Compound; Space group; Theory; Remark; Formation enthalpy [eV per atom]
In3Se2S2; C2/m; DFT (PBEsol); -; -0.53
PbSn2S2Se; Cmc21; PET-MAD-S 1.6 (machine-learned potential); -; -0.52
NaAlSnTe2Se2; C2; PET-OMat-S (machine-learned potential); -; -0.60
PdTeIBr; P21/m; GAM; doubtful: it includes the strain energy of another functional's geometry; -0.26
La8AgAuAl2; I4/mmm; r2SCAN meta-GGA; -; -0.30
lithium tantalum nitride (LiTaN2); I-42d; vdW-DF-cx; -; -1.27
YTiWIr2; I-4m2; HSE06 hybrid DFT; doubtful: it includes the strain energy of another functional's geometry; -0.68
Mg2Sb2O7; C2/m; DFT (PBEsol); -; -1.83
intermetallic La2IrPd; Amm2; HSE06 hybrid DFT; -; -0.87
silver germanide (Ag5Ge); C2/m; r2SCAN meta-GGA; -; 0.09
AlGa3Sb4; P-43m; DFT (PBEsol); -; -0.12
SrPt2B2C; I4/mmm; MS-PBEl; -; -0.49